First-principles data

[DD-PBE0 on HSE06 geometries] argutite (GeO2), copper dopant on a germanium site, charge +1, spin 2, about C2v symmetry, nucleus: Ge with 6 O at 1.82 to 1.98 Å, 2.94 Å from the atom with the most spin, mean of 2 alike: ⁷³Ge NQCC (eQV_zz/h) = 22.8 MHz, atomic spin population (Voronoi partitioning) = -0.009 electrons